Relaxed structures from a DFT study of a free-standing (111) film of 10 cation layers cut from polar orthorhombic (Pca21) HfO2; polar axis c, with 1 × (F⁻ added on the positive face and O replaced by F on the negative face) per 45 Å² cell

They can include metastable forms, forms that only their symmetry keeps from distorting, and reference structures, such as a clean host or a free molecule. Many lattices were held, and may come from another functional. Learned potentials proposed many of the starting structures, and made any amorphous part.

A film (2 F, 40 Hf and 79 O atoms), relaxed in r2SCAN+rVV10:
121
Lattice="7.1084 0 0 3.5377 6.319 0 0 0 43.2" pbc="T T F"
F 6.177 4.527 6.977
O 0.88 0.177 7.668
O 8.723 5.741 7.685
O 3.619 2.553 7.846
Hf 3.468 4.9 8.387
O 6.892 2.492 8.542
Hf 5.178 1.329 8.591
Hf 1.817 1.666 8.566
Hf 7.153 4.604 8.651
O 3.349 0.29 9.231
O 9.002 3.709 9.359
O 5.093 4.529 9.542
O 6.347 0.005 9.834
O 4.622 2.023 10.515
O 1.58 1.405 10.589
O 7.207 4.611 10.902
Hf 3.457 0.446 11.352
Hf 5.339 3.698 11.432
Hf 8.772 3.345 11.516
Hf 7.127 0.239 11.662
O 3.347 4.451 11.715
O 6.917 2.289 12.143
O 5.429 5.732 12.321
O 5.131 0.179 12.457
O 2.827 1.991 12.695
O 5.129 3.404 13.538
O 8.149 4.034 13.469
O 7.205 0.293 13.876
Hf 6.984 2.459 14.272
Hf 8.879 5.685 14.392
Hf 5.201 5.326 14.474
O 3.349 0.134 14.62
Hf 3.557 2.242 14.571
O 3.342 4.284 15.091
O 5.418 1.416 15.253
O 1.565 2.168 15.375
O 6.373 3.997 15.644
O 4.586 6.025 16.416
O 8.667 5.407 16.481
O 3.633 2.293 16.804
Hf 3.415 4.454 17.218
Hf 1.771 1.37 17.319
Hf 5.2 1.014 17.409
Hf 7.096 4.243 17.518
O 6.89 2.132 17.551
O 6.881 6.286 18.029
O 8.956 3.415 18.192
O 5.105 4.163 18.316
O 9.908 5.998 18.584
O 1.559 1.089 19.416
O 4.586 1.708 19.353
O 7.171 4.293 19.746
Hf 3.415 0.138 20.154
Hf 8.738 3.012 20.348
Hf 5.309 3.37 20.261
O 3.319 4.133 20.489
Hf 3.524 6.244 20.455
O 6.881 1.967 20.969
O 5.385 5.416 21.13
O 8.641 6.165 21.255
O 2.8 1.679 21.522
O 8.124 3.708 22.293
O 5.096 3.089 22.356
O 3.6 6.294 22.685
Hf 6.952 2.137 23.095
Hf 8.846 5.371 23.2
Hf 5.167 5.013 23.286
Hf 3.524 1.925 23.395
O 6.855 6.133 23.429
O 3.31 3.968 23.907
O 5.384 1.098 24.07
O 1.533 1.846 24.194
O 6.337 3.68 24.461
O 4.555 5.707 25.231
O 8.633 5.091 25.295
O 3.599 1.975 25.625
Hf 3.381 4.139 26.033
Hf 1.737 1.051 26.137
Hf 5.166 0.695 26.229
Hf 7.059 3.926 26.332
O 6.856 1.815 26.365
O 6.848 5.968 26.849
O 1.812 3.1 27.006
O 5.07 3.848 27.135
O 9.878 5.68 27.398
O 1.522 0.773 28.232
O 4.557 1.391 28.172
O 7.134 3.972 28.567
Hf 6.918 6.135 28.974
Hf 5.271 3.059 29.083
Hf 1.596 2.692 29.154
O 3.284 3.814 29.303
Hf 3.488 5.924 29.273
O 6.844 1.649 29.788
O 5.344 5.107 29.951
O 8.607 5.839 30.067
O 2.783 1.368 30.325
O 8.118 3.364 31.111
O 5.079 2.796 31.19
O 3.555 5.975 31.506
Hf 6.919 1.824 31.901
Hf 8.812 5.033 32.018
Hf 5.118 4.718 32.15
Hf 3.492 1.625 32.191
O 6.825 5.815 32.23
O 3.271 3.637 32.748
O 5.335 0.799 32.87
O 1.513 1.464 32.988
O 6.369 3.369 33.283
O 8.614 4.834 34.088
O 4.492 5.392 34.077
O 3.569 1.689 34.44
Hf 5.062 0.342 34.937
Hf 1.671 0.815 34.917
Hf 3.343 3.782 34.929
O 6.779 1.389 35.233
Hf 6.883 3.662 35.184
O 1.64 2.82 35.714
O 6.77 5.794 35.663
O 5.04 3.442 35.906
F 9.764 5.346 36.223

A film (2 F, 40 Hf and 79 O atoms), relaxed in r2SCAN+rVV10:
121
Lattice="7.1084 0 0 3.5377 6.319 0 0 0 43.1" pbc="T T F"
F 8.314 3.314 7.012
O 0.976 0.119 7.521
O 8.72 5.795 7.601
O 3.669 2.608 7.783
Hf 3.45 4.914 8.305
Hf 1.77 1.75 8.35
Hf 5.118 1.353 8.546
O 6.789 2.514 8.647
Hf 7.298 4.554 8.636
O 3.344 0.272 9.111
O 9.063 3.75 9.377
O 5.146 4.512 9.362
O 6.37 0.003 9.731
O 1.581 1.424 10.447
O 4.564 2.04 10.454
O 7.233 4.626 10.777
Hf 3.434 0.454 11.23
Hf 5.349 3.709 11.302
Hf 8.8 3.329 11.448
Hf 7.139 0.259 11.551
O 3.374 4.461 11.622
O 6.915 2.304 12.029
O 5.438 5.729 12.202
O 5.128 0.183 12.339
O 2.799 1.978 12.61
O 5.129 3.399 13.418
O 8.138 4.043 13.367
O 7.214 0.303 13.76
Hf 6.982 2.462 14.163
Hf 8.881 5.695 14.272
Hf 5.201 5.322 14.359
O 3.347 0.134 14.517
Hf 3.561 2.242 14.47
O 3.343 4.286 14.973
O 5.421 1.413 15.144
O 1.563 2.179 15.27
O 6.359 3.992 15.536
O 4.581 6.025 16.3
O 8.666 5.401 16.364
O 3.635 2.291 16.69
Hf 3.415 4.452 17.102
Hf 1.771 1.366 17.204
Hf 5.2 1.006 17.296
O 6.888 2.128 17.443
Hf 7.098 4.238 17.403
O 6.881 6.281 17.911
O 8.959 3.408 18.078
O 5.103 4.163 18.202
O 9.904 5.99 18.469
O 4.583 1.702 19.236
O 1.559 1.078 19.298
O 7.173 4.286 19.627
Hf 3.416 0.128 20.036
Hf 5.311 3.361 20.142
Hf 8.739 3.002 20.23
Hf 3.527 6.234 20.338
O 3.319 4.124 20.376
O 6.882 1.957 20.847
O 5.388 5.405 21.012
O 8.642 6.158 21.137
O 2.798 1.667 21.403
O 5.098 3.075 22.234
O 8.122 3.698 22.172
O 3.603 6.282 22.563
Hf 6.955 2.124 22.972
Hf 8.85 5.357 23.078
Hf 5.17 4.999 23.164
Hf 3.529 1.911 23.272
O 6.858 6.12 23.31
O 3.313 3.954 23.782
O 5.388 1.082 23.947
O 1.536 1.835 24.071
O 6.337 3.664 24.338
O 4.556 5.693 25.106
O 8.637 5.072 25.17
O 3.604 1.959 25.499
Hf 3.386 4.122 25.907
Hf 1.743 1.034 26.011
Hf 5.172 0.677 26.103
O 6.861 1.798 26.242
Hf 7.065 3.908 26.206
O 6.852 5.95 26.72
O 1.818 3.081 26.88
O 5.075 3.831 27.008
O 9.881 5.66 27.272
O 4.561 1.372 28.044
O 1.528 0.752 28.103
O 7.141 3.952 28.437
Hf 6.925 6.114 28.845
Hf 1.603 2.672 29.024
Hf 5.278 3.039 28.953
Hf 3.496 5.903 29.144
O 3.291 3.793 29.176
O 6.851 1.628 29.657
O 5.352 5.086 29.821
O 8.615 5.819 29.937
O 2.789 1.346 30.194
O 8.125 3.342 30.979
O 5.087 2.773 31.058
O 3.564 5.953 31.375
Hf 6.927 1.801 31.769
Hf 8.821 5.011 31.885
Hf 5.128 4.695 32.017
Hf 3.501 1.602 32.058
O 6.834 5.793 32.098
O 3.28 3.614 32.613
O 5.344 0.775 32.737
O 1.522 1.442 32.854
O 6.377 3.346 33.15
O 4.501 5.368 33.943
O 8.623 4.81 33.954
O 3.578 1.665 34.305
Hf 5.071 0.318 34.802
Hf 1.68 0.791 34.782
Hf 3.352 3.757 34.794
Hf 6.892 3.638 35.05
O 6.789 1.365 35.097
O 6.779 5.77 35.528
O 1.649 2.795 35.578
O 5.049 3.416 35.771
F 9.774 5.321 36.088
